crystal  case  functional  remark  result
methylated amorphous SiO2 (a model of SiOCH), with 2.8 Si-CH3 and 1.4 OH per nm²  reaction [C10H22Si]H* + RuO4 → [C10H22Si]ORuO2(OH)* at a full inhibitor layer of (dimethylamino)dimethyl(octyl)silane (bound by SiMe2(nOct)(NMe2) + H* → SiC10H23* + C2H7N; 0.7 per nm²), 1.45 nm² cell, gas at 10 Pa  transition-state theory on optB88-vdW//r²SCAN+rVV10  not checked against measurements; one patch of a glass that a learned potential made; the product can fall back, so it assumes a further step that takes 1 s; the slab may have a lower form; with estimated vibrations  log10 of the net rate per site in s⁻¹, ignoring competing reactions (150 °C) -4.6; log10 of the net rate per site in s⁻¹, ignoring competing reactions (250 °C) -6.1; log10 of the net rate per site in s⁻¹, ignoring competing reactions (350 °C) -7.2
H-terminated Si(100)-(2×1), one H per surface dimer atom  reaction HfCp(OMe)3 → Hf(C5H5)(OMe)2* + OMe* (opening one of the surface's Si-Si bonds; HfCp(OMe)3 = (cyclopentadienyl)trimethoxohafnium), surface cell area 1.18 nm², p = 10 Pa  transition-state theory on rev-vdW-DF2//r²SCAN+rVV10  this method missed its lab check on sticking probabilities; a lower path may exist; the product can fall back, so it assumes a further step that takes 1 s; with estimated vibrations  log10 of the net rate per site in s⁻¹, ignoring competing reactions (150 °C) -30.6; log10 of the net rate per site in s⁻¹, ignoring competing reactions (250 °C) -28.1; log10 of the net rate per site in s⁻¹, ignoring competing reactions (350 °C) -26.3; log10 of the net rate per site in s⁻¹, ignoring competing reactions (450 °C) -25.0